1. PbSn2C3 [P3m1], Al substituting for Sn (site 2 of 2), 1 in 8: HSE03 calculated largest spacing between adjacent energy levels near the Fermi level 0.778 eV, calculated energy of the lowest unoccupied state relative to the highest occupied state 0.000 eV